When ScBi$_2$InO$_6$ [R-3] is calculated with PBE, the mean electron effective mass is 0.55 electron masses.
We ran PBEsol on NaInI$_2$O$_6$ [Pc] (ε$_{biax}$ = +0.75% in the (001) plane) (remark: doubtful) and found that its mean electron effective mass is 0.89 electron masses.
We ran PBEsol on BaSr$_2$Zr$_3$O$_9$ [P4/mmm] and found that its mean electron effective mass is 0.49 electron masses.
We ran r2SCAN on ordered Sn$_{0.5}$Ge$_{0.5}$Se$_{0.25}$Te$_{0.75}$ [Cm] (+1.6% strain applied along the [001] axis) and found that its mean electron effective mass is 0.16 electron masses.
When BaPb$_3$Al$_2$Nb$_2$O$_{12}$ [I4mm] is calculated with PBEsol (remark: doubtful), the mean electron effective mass is 0.41 electron masses.
We ran BLYP on ordered Ba$_{0.5}$Sr$_{0.5}$HfO$_3$ [Imm2] and found that its mean electron effective mass is 0.62 electron masses.
We ran PBEsol on Hf$_2$TiO$_6$ [P-3m1] and found that its mean electron effective mass is 1.82 electron masses.
We ran LDA on ordered Mg$_{0.75}$Zn$_{0.25}$Te$_{0.875}$Se$_{0.125}$ [Imm2] (ε$_{biax}$ = -1.5% in the (001) plane) and found that its mean electron effective mass is 0.25 electron masses.